crystal & case & method & remark & result \\
\hline
t-ZrO$_2$ (101) slab in vacuum (P42/nmc, 8 cation layers) & planes indexed using lattice constants 3.6, 3.6, 5.2 Å, after adsorption of 4 H$_2$O on each face of the 45 Å² cell & r2SCAN+rVV10 & not checked against measurements & interlayer spacing between cation layers 1 and 2 (numbered from the surface, averaged over both faces) 2.992 Å; interlayer spacing between cation layers 2 and 3 (numbered from the surface, averaged over both faces) 2.970 Å; interlayer spacing between cation layers 3 and 4 (numbered from the surface, averaged over both faces) 2.965 Å; interlayer spacing between cation layers 4 and 5 (numbered from the surface, averaged over both faces) 2.965 Å \\
t-Hf$_{0.5}$Zr$_{0.5}$O$_2$ (101) slab in vacuum (P42/nmc, 5 cation layers) & indices defined for lattice constants 3.6, 3.6, 5.2 Å, hafnium and zirconium occupying alternate planes, double-sided adsorption with 3 HCl per side in a 45 Å² cell & r2SCAN+rVV10 & not checked against measurements; it may have no barrier to the lower form; sensitive to the arrangement of H; only metastable & separation of cation layers 1 and 2 (layer 1 at the face with the higher vacuum level) 3.042 Å; separation of cation layers 2 and 3 (layer 1 at the face with the higher vacuum level) 2.982 Å; separation of cation layers 3 and 4 (layer 1 at the face with the higher vacuum level) 2.991 Å; separation of cation layers 4 and 5 (layer 1 at the face with the higher vacuum level) 3.028 Å \\
substrate-free HfO$_2$ film 6 cation layers thick, cut parallel to the (001) plane of the monoclinic P21/c crystal & bare slab subjected to a biaxial strain of -1.5% & r2SCAN+rVV10 & not checked against measurements & interlayer spacing between cation layers 1 and 2 (numbered from the surface, averaged over both faces) 2.666 Å; interlayer spacing between cation layers 2 and 3 (numbered from the surface, averaged over both faces) 2.659 Å; interlayer spacing between cation layers 3 and 4 (numbered from the surface, averaged over both faces) 2.654 Å \\